Simulation summary

| Compound | Theory | Remark | Film's out-of-plane static permittivity |
|---|---|---|---|
| HfO$_2$(011) [Pbca] deposited on face-centered cubic Pt(111) | r2SCAN+rVV10 | this method missed its lab check | 20.0 |
| orthorhombic LaLuO$_3$(100) deposited on face-centered cubic Pt(100) | r2SCAN+rVV10 | this method missed its lab check | 25.5 |